Simulation summary

β-Sc
functional: MACE-MPA-0 (machine-learned potential)
elastic tensor component C11: 28.51 GPa
elastic tensor component C12: 51.77 GPa
elastic tensor component C44: 19.26 GPa

rock-salt PbSe
functional: CHGNet 0.3.0 (machine-learned potential)
longitudinal wave speed c_L in a polycrystal: 2.249 km/s
polycrystalline shear wave velocity: 0.730 km/s
Debye temperature from elastic wave velocities: 79.56 K
measured: longitudinal speed of sound = 3220 m/s (NaCl type), transverse speed of sound = 1760 m/s (NaCl type), Debye temperature = 144 K